CCSD(T)//ωB97X-D3(BJ) gives the gas-phase proton-transfer reaction HfF$_{4}$ + CH$_{3}$SH → Hf(CH$_{3}$S)F$_{3}$ + HF (remark: the same calculation in ωB97M-V missed its lab check on transition metals' reaction enthalpies) a Δ$_{r}$H(298 K) of 91.0 kJ mol⁻¹.
ωB97M-V//ωB97X-D3(BJ) gives the gas-phase reaction WO$_{2}$Cl$_{2}$ + HN(CH$_{3}$)$_{2}$ → WO$_{2}$(N(CH$_{3}$)$_{2}$)Cl + HCl (remark: this method missed its lab check on transition metals' reaction enthalpies) a Δ$_{r}$H(298 K) of 7.0 kJ mol⁻¹, a ΔG of reaction at 100 °C and 1 bar of 14.5 kJ mol⁻¹, a ΔG of reaction at 200 °C and 1 bar of 16.7 kJ mol⁻¹, a ΔG of reaction at 300 °C and 1 bar of 18.7 kJ mol⁻¹ and a ΔG of reaction at 400 °C and 1 bar of 20.7 kJ mol⁻¹.
ωB97M-V//ωB97X-D3(BJ) (ωB97X-V for some structures) predicts that the gas-phase oxygen transfer Ru(cymene) + N2O → RuO(cymene) + N2 (cymene: p-cymene) (remark: this method missed its lab check on transition metals' reaction enthalpies) has a Δ$_{r}$H(298 K) of -345.2 kJ mol⁻¹, a ΔG of reaction at 100 °C and 1 bar of -338.5 kJ mol⁻¹, a ΔG of reaction at 200 °C and 1 bar of -336.3 kJ mol⁻¹, a ΔG of reaction at 300 °C and 1 bar of -334.1 kJ mol⁻¹ and a ΔG of reaction at 400 °C and 1 bar of -331.8 kJ mol⁻¹.
CCSD(T)//ωB97X-D3(BJ) predicts that the gas-phase proton-transfer reaction SiF$_{2}$(CH$_{3}$)$_{2}$ + HF → SiF$_{3}$CH$_{3}$ + CH$_{4}$ has a Δ$_{r}$H(298 K) of -151.9 kJ mol⁻¹.
r²SCAN-D4//ωB97X-D3(BJ) predicts that the gas-phase proton-transfer reaction SiCl(CH$_{3}$)$_{2}$(NH$_{2}$) + NH$_{3}$ → SiCl(CH$_{3}$)(NH$_{2}$)$_{2}$ + CH$_{4}$ has a Δ$_{r}$H(298 K) of -65.9 kJ mol⁻¹.
ωB97M-V//ωB97X-D3(BJ) predicts that the ligand-exchange pathway from PtCl2(CO)2 + Ga(CH3)3 to Pt(CH3)Cl(CO)2 + Ga(CH3)2Cl in the gas phase (remark: not checked against measurements) has a Δ$_{r}$H(298 K) of -87.6 kJ mol⁻¹, a ΔG of reaction at 100 °C and 1 bar of -91.2 kJ mol⁻¹, a ΔG of reaction at 200 °C and 1 bar of -92.2 kJ mol⁻¹, a ΔG of reaction at 300 °C and 1 bar of -93.2 kJ mol⁻¹ and a ΔG of reaction at 400 °C and 1 bar of -94.2 kJ mol⁻¹.
r²SCAN-D4//ωB97X-D3(BJ) gives the gas-phase silylation reaction Ga(CH$_{3}$)$_{3}$ + Si$_{2}$Cl$_{6}$ → Ga(SiCl$_{3}$)(CH$_{3}$)$_{2}$ + SiCl$_{3}$CH$_{3}$ (remark: not checked against measurements) a Δ$_{r}$H(298 K) of -57.4 kJ mol⁻¹.
PBE0-D3(BJ)//ωB97X-D3(BJ) predicts that the gas-phase proton-transfer reaction SiF$_{4}$ + CH$_{3}$CH(CH$_{3}$)OH → SiF$_{3}$OCH(CH$_{3}$)$_{2}$ + HF has a Δ$_{r}$H(298 K) of 22.9 kJ mol⁻¹.
ωB97M-V//ωB97X-D3(BJ) predicts that the gas-phase abstraction WH2Cp2 + O → WHCp2 + OH (remark: this method missed its lab check on transition metals' reaction enthalpies; strong spin-orbit coupling is left out) has a Δ$_{r}$H(298 K) of -127.0 kJ mol⁻¹, a ΔG of reaction at 100 °C and 1 bar of -139.1 kJ mol⁻¹, a ΔG of reaction at 200 °C and 1 bar of -142.1 kJ mol⁻¹, a ΔG of reaction at 300 °C and 1 bar of -145.1 kJ mol⁻¹ and a ΔG of reaction at 400 °C and 1 bar of -148.1 kJ mol⁻¹.
PW6B95-D3(BJ)//ωB97X-D3(BJ) gives the vapor-phase ligand metathesis of MoI$_{4}$ with Zn(C$_{2}$H$_{5}$)$_{2}$ giving Mo(C$_{2}$H$_{5}$)I$_{3}$ and Zn(C$_{2}$H$_{5}$)I (remark: not checked against measurements) a Δ$_{r}$H(298 K) of -61.0 kJ mol⁻¹.
r²SCAN-D4//ωB97X-D3(BJ) gives the gas-phase proton-transfer reaction ScBr$_{3}$ + CH$_{3}$SH → Sc(CH$_{3}$S)Br$_{2}$ + HBr (remark: the same calculation in ωB97M-V missed its lab check on transition metals' reaction enthalpies) a Δ$_{r}$H(298 K) of 71.2 kJ mol⁻¹.
r²SCAN-D4//ωB97X-D3(BJ) predicts that the gas-phase ligand exchange MoO2Cl2 + In(CH3)3 → MoO2(CH3)Cl + In(CH3)2Cl (remark: not checked against measurements) has a Δ$_{r}$H(298 K) of -40.9 kJ mol⁻¹.
r²SCAN-D4//ωB97X-D3(BJ) predicts that the ligand-exchange pathway from WO2Cl2 + SiH(CH3)3 to WH(O)2Cl + SiCl(CH3)3 in the gas phase (remark: not checked against measurements) has a Δ$_{r}$H(298 K) of 22.0 kJ mol⁻¹.
CCSD(T)//ωB97X-D3(BJ) gives the gas-phase abstraction Cu(Me-amd) + Cl → Cu(CH3NC(CH2)NCH3) + HCl (Me-amd: N,N'-dimethylacetamidinate) (remark: the same calculation in ωB97M-V missed its lab check on transition metals' reaction enthalpies) a Δ$_{r}$H(298 K) of -24.6 kJ mol⁻¹.
PW6B95-D3(BJ)//ωB97X-D3(BJ) gives the gas-phase oxidative addition Rh(C2H4)2(acac) + Si2H6 → Rh(C2H4)2(SiH3)2(acac) (acac: acetylacetonate) (remark: the same calculation in ωB97M-V missed its lab check on transition metals' reaction enthalpies) a Δ$_{r}$H(298 K) of -50.7 kJ mol⁻¹.
PBE0-D3(BJ)//ωB97X-D3(BJ) predicts that the gas-phase protolysis TaBr5 + H2O2 → Ta(OOH)Br4 + HBr (remark: the same calculation in ωB97M-V missed its lab check on transition metals' reaction enthalpies) has a Δ$_{r}$H(298 K) of -14.2 kJ mol⁻¹.
PBE0-D3(BJ)//ωB97X-D3(BJ) predicts that the gas-phase ligand exchange Ta((CH3)3CN)(N(CH3)2)3 + BCl3 → Ta((CH3)3CN)(N(CH3)2)2Cl + BCl2N(CH3)2 (remark: not checked against measurements) has a Δ$_{r}$H(298 K) of -160.5 kJ mol⁻¹.
PBE0-D3(BJ)//ωB97X-D3(BJ) predicts that the vapor-phase ligand metathesis of ReF$_{6}$ with AlH$_{3}$ giving ReHF$_{5}$ and AlH$_{2}$F (remark: not checked against measurements; strong spin-orbit coupling is left out) has a Δ$_{r}$H(298 K) of -97.9 kJ mol⁻¹.
ωB97M-V//ωB97X-D3(BJ) gives the gas-phase reaction Ru(chd)(CO)2 + SiH3NHSiH3 → RuH(N(SiH3)2)(chd)(CO)2 (second reactant: a molecular model of an imide bridge; surface modeled: silicon nitride; chd: 1,3-cyclohexadiene) (remark: not checked against measurements; the new group bends back onto the metal, which a surface may not allow; a species has a lower, rearranged form; an atom bridges the metal and another atom in the product) a Δ$_{r}$H(298 K) of -33.1 kJ mol⁻¹, a ΔG of reaction at 100 °C and 1 bar of 36.9 kJ mol⁻¹, a ΔG of reaction at 200 °C and 1 bar of 55.8 kJ mol⁻¹, a ΔG of reaction at 300 °C and 1 bar of 74.5 kJ mol⁻¹ and a ΔG of reaction at 400 °C and 1 bar of 93.1 kJ mol⁻¹.
r²SCAN-D4//ωB97X-D3(BJ) gives the gas-phase protolysis Pt(MeCp)(CH3)3 + CH3SH → Pt(CH3S)(MeCp)(CH3)2 + CH4 (remark: the same calculation in ωB97M-V missed its lab check on transition metals' reaction enthalpies) a Δ$_{r}$H(298 K) of -78.8 kJ mol⁻¹.
PBE0-D3(BJ)//ωB97X-D3(BJ) gives the gas-phase proton-transfer reaction SiH$_{2}$Cl$_{2}$ + PH$_{3}$ → PH$_{2}$SiHCl$_{2}$ + H$_{2}$ a Δ$_{r}$H(298 K) of -17.0 kJ mol⁻¹.
PBE0-D3(BJ)//ωB97X-D3(BJ) predicts that the gas-phase ligand exchange RhF6 + SiH3N(CH3)2 → Rh(N(CH3)2)F5 + SiH3F (remark: not checked against measurements; spin-contaminated) has a Δ$_{r}$H(298 K) of -342.7 kJ mol⁻¹.
PBE0-D3(BJ)//ωB97X-D3(BJ) gives the gas-phase protolysis MoH3Cl + H2 → MoH4 + HCl (remark: the same calculation in ωB97M-V missed its lab check on transition metals' reaction enthalpies) a Δ$_{r}$H(298 K) of 145.1 kJ mol⁻¹.
PBE0-D3(BJ)//ωB97X-D3(BJ) predicts that the oxidative addition reaction Co(CH$_{2}$CHCH$_{2}$)(CO)$_{2}$ + HI → CoH(CH$_{2}$CHCH$_{2}$)I(CO)$_{2}$ in the gas phase (remark: the same calculation in ωB97M-V missed its lab check on transition metals' reaction enthalpies; a species has a lower, rearranged form; the path may end in a higher isomer of the product) has a Δ$_{r}$H(298 K) of -67.4 kJ mol⁻¹.